[r²SCAN] CuGa(S1−xSex)2 (x = 0.896) in I-42d, random solid solution: atomic volume = 21.5 Å3/atom